compound  symmetry  case  theory  remark  result
trigonal CuNi₈SbSn₂  P3m1, #156  -  AM05  -  density of states within about 0.4 eV of the Fermi level 0.728 states/eV per atom
hexagonal FeSbSc  P6₃mc, #186  ↑↓↑↓ spin stacking of (0001) planes  PBEsol  -  density of states within about 0.4 eV of the Fermi level 1.062 states/eV per atom; largest spin moment on one atom 0.000 μB; energy relative to the ferromagnetic start 66.76 meV per Fe atom
LaFeSe3  Pnma  spins alternating (010) planes  r2SCAN  -  density of states within about 0.4 eV of the Fermi level 0.448 states/eV per atom; largest spin moment on one atom 3.614 μB; energy relative to the ferromagnetic start -48.50 meV per Fe atom
orthorhombic NbRu₆Ti₅  Immm, #71  -  r2SCAN+SOC  -  density of states within about 0.4 eV of the Fermi level 0.398 states/eV per atom
trigonal PtSSe  P3m1, #156  uniaxially strained by +1% along [112̄0], zero transverse strain  rev-vdW-DF2  -  density of states within about 0.4 eV of the Fermi level 0.263 states/eV per atom; energy relative to the unstrained cell 1.052 meV/atom; uniaxial stress, positive in tension 1.833 GPa
monoclinic Ca₅Li₃Pt₃Sr  Cm, #8  at 1 GPa  HSE06  doubtful: the average over energy may be far from the value at the Fermi level itself, and can even change the other way  density of states within about 0.4 eV of the Fermi level 0.454 states/eV per atom
orthorhombic Ag₆AlMg₅  Immm, #71  lattice fixed to that of Mg₅Ag₆In  r2SCAN  -  density of states within about 0.4 eV of the Fermi level 0.260 states/eV per atom; shear modulus (Hill average) 28.39 GPa; Young's modulus (Hill average) 74.18 GPa; Poisson's ratio (Hill average) 0.306; longitudinal speed of sound in a polycrystal 4.105 km/s; transverse speed of sound in a polycrystal 2.168 km/s
tetragonal AsCo₂Ni₉  P4/mmm, #123  (001)-plane biaxial strain: -1.6%  v2-sregTM  -  density of states within about 0.4 eV of the Fermi level 1.044 states/eV per atom; spin polarisation near the Fermi level -60.36 %; largest spin moment on one atom 1.868 μB
orthorhombic Ba₂Ni₃P₃  Immm, #71  -  r2SCAN  -  density of states within about 0.4 eV of the Fermi level 0.558 states/eV per atom; spin polarisation near the Fermi level -4.95 %
tetragonal Si₄TaW  P4/nmm, #129  -  vdW-DF-cx  -  density of states within about 0.4 eV of the Fermi level 0.210 states/eV per atom
trigonal Ba₃CrO₉Ta₂  P3̄m1, #164  [0001] axis strained uniaxially by -1%  r2SCAN  -  density of states within about 0.4 eV of the Fermi level 0.140 states/eV per atom; spin polarisation near the Fermi level -67.11 %; largest spin moment on one atom 2.313 μB; energy relative to the unstrained cell 1.092 meV/atom; uniaxial stress, positive in tension -2.675 GPa
monoclinic Co₃CuS₄Se₄  C2/m, #12  [010], [100] shear strain component = +3%  HSE06  -  density of states within about 0.4 eV of the Fermi level 0.226 states/eV per atom; energy relative to the unstrained cell 1.514 meV/atom; shear stress 0.956 GPa
tetragonal Co₈Ta  I4/mmm, #139  ferromagnetically ordered  HSE06  -  density of states within about 0.4 eV of the Fermi level 0.392 states/eV per atom; spin polarisation near the Fermi level -10.13 %; largest spin moment on one atom 1.892 μB
orthorhombic CrMoNi₁₂Pt₂  Cmmm, #65  -  PBEsol  -  density of states within about 0.4 eV of the Fermi level 1.419 states/eV per atom; spin polarisation near the Fermi level 14.65 %; largest spin moment on one atom 1.555 μB
orthorhombic Co₃HgZn₂Zr₃  Amm2, #38  (001)-plane biaxial strain: -3%  HSE06  -  density of states within about 0.4 eV of the Fermi level 0.380 states/eV per atom; spin polarisation near the Fermi level 9.57 %; largest spin moment on one atom 1.766 μB
anticotunnite GeMg₂  -  (001)-plane biaxial strain: +0.8%  HSE06  -  density of states within about 0.4 eV of the Fermi level 0.127 states/eV per atom
monoclinic CoGe₂Ir₂PtSi₆  Pm, #6  (001)-plane biaxial strain: -1%  HSE06  -  density of states within about 0.4 eV of the Fermi level 0.224 states/eV per atom; energy relative to the unstrained cell 1.481 meV/atom; mean in-plane stress, positive in tension -1.299 GPa
orthorhombic CoFeMnPt  Imm2, #44  -  HSE12s  doubtful: it relaxed to a cell whose proportions differ from the given one's by over 8%  density of states within about 0.4 eV of the Fermi level 0.324 states/eV per atom; largest spin moment on one atom 4.470 μB
Pd4Mg3Al  Im-3m  -  HSE12s  -  density of states within about 0.4 eV of the Fermi level 0.300 states/eV per atom
rhombohedral In₄SSe  R3̄m, #166  at 2 GPa  OFR2  -  density of states within about 0.4 eV of the Fermi level 0.341 states/eV per atom
MnFeCo3Ni3  Cccm  -1% biaxial strain in the (001) plane  r2SCAN  -  density of states within about 0.4 eV of the Fermi level 0.641 states/eV per atom; spin polarisation near the Fermi level -54.08 %; largest spin moment on one atom 3.517 μB; energy relative to the unstrained cell 1.398 meV/atom; mean in-plane stress, positive in tension -2.202 GPa
trigonal Ca₂CuO₈PbSi₂  P3̄m1, #164  -  revTPSS  -  density of states within about 0.4 eV of the Fermi level 0.179 states/eV per atom; spin polarisation near the Fermi level -99.77 %; largest spin moment on one atom 0.715 μB
monoclinic NiRu₅Si₆  C2/m, #12  -  BEEF-vdW  -  density of states within about 0.4 eV of the Fermi level 0.434 states/eV per atom
YInIr2O7  Imma  -  v2-sregTM  -  density of states within about 0.4 eV of the Fermi level 0.453 states/eV per atom
FePtNi14  Amm2  -  r2SCAN  -  density of states within about 0.4 eV of the Fermi level 1.038 states/eV per atom; spin polarisation near the Fermi level -72.99 %; largest spin moment on one atom 3.203 μB
monoclinic C₂MoN₄RuTa₄  Cm, #8  (001)-plane biaxial strain: +1.5%  optPBE-vdW  doubtful: the cells may differ in a second way, such as a distortion that only some of them made, so their differences needn't come from the stated change  density of states within about 0.4 eV of the Fermi level 0.459 states/eV per atom; energy relative to the unstrained cell 6.133 meV/atom; mean in-plane stress, positive in tension 4.143 GPa
orthorhombic AlInNi₂  Pmma, #51  [010], [100] shear strain component = +1.2%  r2SCAN  -  density of states within about 0.4 eV of the Fermi level 0.436 states/eV per atom; energy relative to the unstrained cell 0.359 meV/atom; shear stress 0.632 GPa
rhombohedral CoO₃Pd  R3̄, #148  -  PBEsol  -  density of states within about 0.4 eV of the Fermi level 0.648 states/eV per atom
tetragonal Al₆IrPtRh₄  P4/mmm, #123  -  LDA  -  density of states within about 0.4 eV of the Fermi level 0.313 states/eV per atom
orthorhombic P₄Se₃TeY₈  Imm2, #44  -  AM05  -  density of states within about 0.4 eV of the Fermi level 0.365 states/eV per atom
VMo3S7Se  P3m1  on the lattice of VSn3S7Se  TM  -  density of states within about 0.4 eV of the Fermi level 0.876 states/eV per atom; spin polarisation near the Fermi level 59.59 %; largest spin moment on one atom 1.825 μB
Y6CuAuAl4  I4/mmm  -  HSEsol  -  density of states within about 0.4 eV of the Fermi level 0.456 states/eV per atom